- an isolated pair of neutral Cr and Lu atoms, lowest electronic state found, classical scattering by the repulsive part of the potential, Cr striking Lu at rest, by laboratory energy: scalar-relativistic r²SCAN (remark: not checked against measurements) Sn at 130 eV 176 eV Å², Sn at 389 eV 345 eV Å², Sn at 1297 eV 671 eV Å², Sn at 3892 eV 1100 eV Å²